Computed values

Calculations on the reaction Al(CH2CHCH2)(C2H5)2* → Al(C2H5)2* + CH2CHCH2* on Al-terminated NiAl(100) with rev-vdW-DF2 yield an Al-C separation at the saddle point for the dissociating bond of 2.71 Å, an abs(ν_imag) at the TS, rigid slab of 32 cm^-1, a net atomic Bader charges summed over the adsorbate in the transition state of -2.23 e and a zero-point vibrational energy correction to the forward reaction barrier of -0.01 eV.